H-decorated O vacancy near the interface of amorphous Al$_{2}$O$_{3}$ on amorphous InGaZnO$_{4}$, in the amorphous Al$_{2}$O$_{3}$, 0.4 Å away from interface 2; HISS (remark: one site in one model; the defect moves or rebonds away from this site; an unsure charge correction; a lower structure may be missing; the passivant doesn't stay bonded at the defect; includes a wider rearrangement of the stack; not checked against measurements); energy released on binding a free H atom, with the defect in charge state +2 both before and after 0.50 eV
N on C's site with added H near the interface of SiO2 on the polar faces of 4H-SiC, 3.9 Å into the 4H-SiC from interface 1, the Si face, (0001), of 4H-SiC against SiO2; r2SCAN (remark: one site in one model; the passivant doesn't stay bonded at the defect; its depth differs with its charge; not checked against measurements); E$_{b}$(H) (free-atom reference, E$_{F}$ = E$_{V}$ of 4H-SiC, positive if bound) 1.03 eV
nitrogen dangling bond with two Si neighbours and one Ga neighbour plus an added H atom, near the interface of Si$_{3}$N$_{4}$ grown on the polar faces of GaN, 1.3 Å from the Ga-face GaN (0001) interface (interface 1) into the amorphous Si$_{3}$N$_{4}$; HISS (remark: one site in one model; a lower structure may be missing; a form with H as a separate proton is probably lower; not checked against measurements); binding energy of H in the p-type limit (E$_{F}$ at the GaN VBM, free-atom reference, positive if bound) 3.41 eV